Computed values

According to r²SCAN, Zr2TiNi3PdAs4 in Pm, No. 6 has an electronic density of states at the Fermi level N(EF) of 0.21 per eV per atom. At the r²SCAN level, Y6Rh5Ga intermetallic in Immm, No. 71 shows an electronic density of states at the Fermi level N(EF) of 0.49 per eV per atom. At the r²SCAN level, Ti5Ir4Pt intermetallic in P4/mmm, No. 123 shows an electronic density of states at the Fermi level N(EF) of 0.82 per eV per atom. At the r²SCAN level, NdCo12B6 in R-3m shows an electronic density of states at the Fermi level N(EF) of 0.55 per eV per atom. According to r2SCAN+U, Sr4Ca4Mn5Fe3O24 in P1, No. 1 has an electronic density of states at the Fermi level N(EF) of 0.072 per eV per atom. According to r²SCAN, CePtCd in P-62m has an electronic density of states at the Fermi level N(EF) of 1.06 per eV per atom. According to r²SCAN, Nb2RuPd in P4/mmm has an electronic density of states at the Fermi level N(EF) of 0.82 per eV per atom. At the r²SCAN level, Ti6WRh5 intermetallic in Cmmm, No. 65 shows an electronic density of states at the Fermi level N(EF) of 0.92 per eV per atom. According to r²SCAN, Zr3Rh2Pd in P4/mmm has an electronic density of states at the Fermi level N(EF) of 0.91 per eV per atom. According to r²SCAN, lanthanum magnesium silicide (LaMg2Si2) in I4/mmm, No. 139 has an electronic density of states at the Fermi level N(EF) of 0.42 per eV per atom. According to r²SCAN, Ti2MoRu in P4/mmm has an electronic density of states at the Fermi level N(EF) of 0.73 per eV per atom. According to r2SCAN+rVV10, tantalum vanadium molybdenum selenide (Ta3VMoSe10) in R3m, No. 160 has an electronic density of states at the Fermi level N(EF) of 0.32 per eV per atom. At the r²SCAN level, Zr2MoNi in P4/mmm shows an electronic density of states at the Fermi level N(EF) of 0.82 per eV per atom. According to r²SCAN, hafnium titanium nickel arsenide (Hf2TiNi4As4) in Pm, No. 6 has an electronic density of states at the Fermi level N(EF) of 0.15 per eV per atom. At the r²SCAN level, NiPdAl2 in P4/mmm shows an electronic density of states at the Fermi level N(EF) of 0.34 per eV per atom. According to r²SCAN, MnRhIr6 in P4/mmm has an electronic density of states at the Fermi level N(EF) of 1.00 per eV per atom.